1. As2MoNb in P-3m1, #164: DFT-PBEsol volume 16.4 Å³/atom
2. ScInAlGaO6 in R3: MACE-MPA-0 (machine-learned potential) elastic constant C44 74.73 GPa, highest zone-centre vibration of the computed cell 640.2 cm⁻¹, energy of mixing from ScInAl2O6 and ScInGa2O6 in the R3 structure 3.924 meV/atom, Poisson's ratio (Hill average) 0.290, longitudinal speed of sound in a polycrystal 7.115 km/s, transverse speed of sound in a polycrystal 3.868 km/s
3. S7SeSn3Ti, neutral Sn vacancy (V(Sn)) (next to 5 S and 1 Se) in a sheet, 36-atom cell: HSE03 (remark: doubtful) electron affinity 5.45 eV
4. GaInO3 in R-3, #148, (0001) slab, 9.4 Å film: DFT-PBEsol calculated band gap 1.91 eV [measured: bulk GaInO3 (β-Ga2O3 type, C2/m): band gap = 3.3 eV (approximate)]
5. B2FeMn in Pmc21, #26: DFT-PBEsol lattice constant a 2.952 Å, lattice constant b 4.034 Å, lattice constant c 5.372 Å, density 6.873 g/cm³, mean distance to the nearest neighbour 1.966 Å, shortest distance between two atoms 1.793 Å
6. RbC2N3 in Pbcm, (010) surface, 9.8 Å film: PW91 (remark: doubtful: it includes the strain energy of another functional's geometry) surface energy 0.06 J/m2
7. Bi2InSbTe6 in Cm, sheet, 1 layer: PBE+D3(BJ) (remark: doubtful) electron affinity 4.51 eV
8. ordered MoS0.5Se1.5 in Cm, #8, free-standing 2D crystal, 3 layers: HSE06@PBE (remark: doubtful) ionization potential 4.73 eV